Simulation summary

r²SCAN+rVV10 gives Ga-P co-doped m-Hf0.5Zr0.5O2 (P21/c), 3.12 cat% Ga and 3.12 cat% P (0 GPa, Hf15Zr15GaPO64 quasirandom supercell, single configuration) a mean Born effective charge of Ga of 3.62 e, a mean Born effective charge of Hf of 5.18 e, a mean Born effective charge of Zr of 5.22 e, a mean Born effective charge of P of 4.14 e and a mean Born effective charge of O of -2.56 e.